Compound & Space group & Theory & Result \\
\hline
YW2Si2C & P4/mmm & HISS & DOS within ~0.2 eV of E$_{F}$ 0.251 states/eV per atom \\
orthorhombic TiSi & Cmcm & DFT-HSE06 & DOS within ~0.2 eV of E$_{F}$ 0.261 states/eV per atom; ⟨v$_{F}$⟩ 3.926 10⁵ m/s \\
SrAg2Al3 & P6/mmm & DFT-HSE06 & DOS within ~0.2 eV of E$_{F}$ 0.252 states/eV per atom \\
tetragonal Ta$_{4}$Pd & I4/mmm & OFR2 & DOS within ~0.2 eV of E$_{F}$ 0.992 states/eV per atom \\